DFT results

At the PBEsol level, a neutral O monovacancy (site 3 of 3) in B-Ta$_2$O$_5$ (28-atom cell, Ta-rich) shows a defect formation enthalpy ΔH$_f$ of 2.39 eV.

According to r2SCAN+SOC, a neutral Al monovacancy (next to 8 Al, 2 Cu and 2 Ti) in TiAgCuAl$_9$ (P4mm, no. 99) (24-atom cell, from the pure elements) has a defect formation enthalpy ΔH$_f$ of 1.28 eV.